DFT results

Pt₅W (1 0 0) (space group Cmmm), 7.8 Å film by HISS (remark: doubtful: it includes the strain energy of another functional's geometry) -> γ_surf 2.37 J/m^2
FrO₂Y (112̄0) (space group P6₃/mmc), 7.1 Å film by HSE -> γ_surf 0.48 J/m^2